First-principles data

Crystal  Symmetry  Case  Theory  Remark  Result
SiI⁺ + I dissociation pathway of isolated SiI₂⁺  -  -  ωB97M-V//ωB97X-D3(BJ)  not checked against measurements  dissociation energy at 0 K 1.14 eV
amorphous SiO₂ with 4.1 OH/nm²  -  reaction O-[C3H9Si]* + ZrCl4 → O-ZrCl3* + [C3H9Si]Cl at a full inhibitor layer of (dimethylamino)trimethylsilane (bound by SiMe3(NMe2) + H* → SiC3H9* + C2H7N; 2.8 per nm²), 1.45 nm² surface unit cell  optB88-vdW//r2SCAN+rVV10  not checked against measurements; one patch of a glass that a learned potential made; the slab has a lower form  transition-state energy (relative to the separated reactants) 0.99 eV; activation barrier (from the adsorbed state) 1.68 eV; reaction energy (from the separated reactants to the adsorbed products) -0.58 eV; reaction energy (from the separated reactants to the separated products) -0.10 eV
F on O's site in amorphous In-Ga-Zn oxide (In:Ga:Zn = 3:1:2)  -  at an O site originally bonded to Zn at 1.94 Å, Ga at 1.95 Å, Zn at 2.06 Å, In at 2.24 Å, Fermi level at the conduction band minimum, against ½F2 and ½O2  DD-PBE0  a learned potential made the glass; not checked against measurements; one site in one model; may include the glass's own relaxation; includes a lasting rearrangement of the glass  formation energy (charge -1) 1.96 eV
isolated Mo adatom on Cu(110) under 3% biaxial tensile strain  -  -  transition-state theory on PBEsol with r2SCAN+rVV10's prefactor  not checked against measurements; the adatom is metastable, as it's lower once it enters or rearranges the surface; the prefactor is assumed, and may be tenfold off  rate per path of exchange with a surface atom (25 °C) 1.3e+09 s⁻¹; rate per path of exchange with a surface atom (100 °C) 5.3e+09 s⁻¹; rate per path of exchange with a surface atom (250 °C) 2.7e+10 s⁻¹; rate per path of exchange with a surface atom (400 °C) 6.5e+10 s⁻¹
SnO₂ (P42/mnm) heavily doped with As to 1.7×10²¹ cm⁻³ (6.25% substitution of Sn)  -  regularly spaced neutral dopants, constrained to the pristine r2SCAN cell, no SO coupling  HSE06 on r2SCAN geometries  this method missed its lab check  calculated change in the band gap (undoped host with as many electrons in jellium) -0.156 eV; rise of the absorption edge (undoped host with as many electrons in jellium) 1.752 eV; optical effective mass (undoped host with as many electrons in jellium) 0.418 m_e; unscreened plasma energy (undoped host with as many electrons in jellium) 2.38 eV
gold  Fm3̄m  under (110)[11̄0] shear, all other stress components relaxed  DFT-r2SCAN  not checked against measurements; so low a stress is rough, and there may be a later peak  engineering shear strain at the peak stress 14 %
the gas-phase ion-pair formation e⁻ + MoCpCl(CO)2 → MoCp(CO)2⁺ + Cl⁻ + e⁻  -  -  ωB97M-V//ωB97X-D3(BJ)  not checked against measurements; a ground state's spin is unsure  thermochemical threshold energy at 0 K 7.15 eV
bare wurtzite ZnO(10-10)  -  ordered monolayer of the phosphonic acid C4H11O3P (R-PO(OH)2 → RPO3H* + H*, R = butyl, H* on a surface anion)  r2SCAN+rVV10 on rev-vdW-DF2 geometries  not checked against measurements; a small difference, which magnifies errors; at one density or more, a proton has passed between the heads, so the equation gives their average form  reaction energy per added molecule (on going from 2.98 to 3.98 per nm², negative if favourable) -2.2 eV
dissociation of SiBr₂Cl₂* into SiBr₂Cl* and Cl* on the Si-terminated TiSi(210) surface (lattice parameters b < c < a)  -  -  harmonic transition-state theory on RPBE//rev-vdW-DF2  only an estimate, as no saddle converged  log10 of the backward rate constant in s⁻¹ (300 °C, per site at unit coverages) -4.9; log10 of the reaction probability per collision from the gas (300 °C) -11.0
gas-phase ligand exchange Al(CH3CH(CH3)O)(CH3)2 + Zn(C2H5)2 → Al(C2H5)(CH3)2 + Zn(CH3CH(CH3)O)(C2H5)  -  -  collision-limit rate theory on PBE0-D3(BJ)//ωB97X-D3(BJ)  not checked against measurements; no saddle was found, and the real rate may be far lower  log10 of an upper bound on the rate constant in cm³ molecule⁻¹ s⁻¹ (100 °C, high-pressure limit) -19.8; log10 of an upper bound on the rate constant in cm³ molecule⁻¹ s⁻¹ (200 °C, high-pressure limit) -17.5; log10 of an upper bound on the rate constant in cm³ molecule⁻¹ s⁻¹ (300 °C, high-pressure limit) -16.1; log10 of an upper bound on the rate constant in cm³ molecule⁻¹ s⁻¹ (400 °C, high-pressure limit) -15.0
gaseous SnOCl2  -  name: dichlorooxotin  ωB97M-V//ωB97X-D3(BJ)  -  Sn 5s share of the extra electron's orbital in the relaxed anion 34 %; Cl 3p share of the extra electron's orbital in the relaxed anion 28 %; Sn 5p share of the extra electron's orbital in the relaxed anion 25 %; O 2p share of the extra electron's orbital in the relaxed anion 10 %; share of the extra electron's orbital in the relaxed anion that lies outside the free atoms' occupied shells 4 %; root-mean-square radius of the extra electron's orbital in the relaxed anion 2.0 Å
α-aluminum oxide  -  substitutional Cr on the Al site, charge 0, spin 3/2, about C3 symmetry, nucleus: Cr with 6 O at 1.94 to 1.99 Å, part of the defect and with the most spin  DFT-HSE06  -  net spin on the atom (in its Voronoi cell) 2.823 electrons; net s spin on the atom (in its PAW sphere) 0.021 electrons; net p spin on the atom (in its PAW sphere) 0.030 electrons; net d spin on the atom (in its PAW sphere) 2.802 electrons
ordered Hf₀.₅Zr₀.₅O₂  Pc  substitutional N on the O site, polar orthorhombic phase, Hf and Zr in alternate (001) planes, charge 0, spin 1/2, on the O site with 2 Hf and 1 Zr at a mean 2.11 Å, about C1 symmetry, nucleus: O with 2 Hf at 2.04 to 2.16 Å and 1 Zr at 2.15 Å, 2.67 Å from the atom with the most spin  r2SCAN on HSE06 geometries  this charge is never the stable one  quadrupole coupling eQVzz/h of ¹⁷O 1.57 MHz; net spin on the atom (in its Voronoi cell) 0.049 electrons
polar orthorhombic (Pca21) Hf0.5Zr0.5O2 with Ca on 6.25% of the cation sites and W on 6.25% of the cation sites  -  stress-free, one quasi-random Hf14Zr14Ca2W2O64 cell  DFT-r2SCAN  not checked against measurements  Hill bulk modulus 188 GPa; Hill shear modulus 101 GPa
rutile niobium dioxide  P4₂/mnm  after r2SCAN structural relaxation  LAK + Boltzmann transport with a constant mean free path  the same calculation in r2SCAN missed its lab check; the lattice has imaginary phonons at 295 K in one or more functionals; so anisotropic that a polycrystal's value can lie far from the mean  apparent carrier density from the size of the mean Hall coefficient at 295 K 2.92 ×10²² cm⁻³; Hall mobility at 295 K per nm of mean free path 1.80 cm²/(V s)
SrTiO₃-based perovskite alloy with 2 La on the Sr sublattice and 2 Sc on the Ti sublattice per 8 formula units  -  unstressed Cc phase, one quasi-random configuration, a ≤ b ≤ c in the pseudocubic frame  PBEsol on r2SCAN+rVV10 geometries  not checked against measurements  mean Born effective charge of La along a 4.07 e; mean Born effective charge of La along b 4.07 e; mean Born effective charge of La along c 4.34 e; mean Born effective charge of Sr along a 2.60 e; mean Born effective charge of Sr along b 2.60 e; mean Born effective charge of Sr along c 2.53 e